[PBE] triclinic Gd2MoO4N (P-1): density = 7.15 g/cm³, energy above competing phases = 55 meV/atom, cohesive energy = 6.49 eV/atom